First-principles data

HSE06 run on Sn7Ge3Pb2 (P3m1) finished: D(E) averaged from about 0.4 eV below to about 0.4 eV above E_F = 0.083 states/eV per atom
HSE06 run on Ni4Ca2B4ON (Cmmm, orthorhombic) finished: D(E) averaged from about 0.4 eV below to about 0.4 eV above E_F = 0.256 states/eV per atom
HSE06 run on WMo2AlC2 (P63/mmc) finished: D(E) averaged from about 0.4 eV below to about 0.4 eV above E_F = 0.559 states/eV per atom
r2SCAN-L run on V3Si2Ge4 (C2, monoclinic) finished: D(E) averaged from about 0.4 eV below to about 0.4 eV above E_F = 0.496 states/eV per atom, mixing enthalpy with respect to P6222 VGe2 and P6222 VSi2 = 31.25 meV/atom
r2SCAN run on Y2Au2Te (Amm2) finished: D(E) averaged from about 0.4 eV below to about 0.4 eV above E_F = 0.753 states/eV per atom, max. Γ phonon freq. (computed cell) = 182.3 cm⁻¹
r2SCAN run on SnHgCu2S2Te2 (C2, monoclinic) finished: D(E) averaged from about 0.4 eV below to about 0.4 eV above E_F = 0.114 states/eV per atom, max. Γ phonon freq. (computed cell) = 306.4 cm⁻¹
LDA run on In4PN2Sb (Pm, monoclinic) finished: D(E) averaged from about 0.4 eV below to about 0.4 eV above E_F = 0.170 states/eV per atom
PBEsol run on NbTe (P-6m2, hexagonal) finished: D(E) averaged from about 0.4 eV below to about 0.4 eV above E_F = 0.681 states/eV per atom